Simulation summary

Ta4Pd3Te16 in C2/m, r²SCAN geometry, b < c < a setting
functional: DFT-PBEsol
remark: without dispersion, so weakly bound layers or chains may lie too far apart
resistivity times electron mean free path (same λ for all states, from the directional mean of the conductivity): 53.6 ×10⁻¹⁶ Ω m²

Nb3B4 in Immm
functional: DFT-HSE06
remark: not checked against measurements
product of bulk resistivity and electron mean free path for current along a, with constant mean free path: 8.86 ×10⁻¹⁶ Ω m²
ρλ along the b axis at constant λ: 11.1 ×10⁻¹⁶ Ω m²
(ρ₀λ)_c, constant mean free path: 12.8 ×10⁻¹⁶ Ω m²
product of bulk resistivity and electron mean free path, averaged over current directions, with constant mean free path: 10.7 ×10⁻¹⁶ Ω m²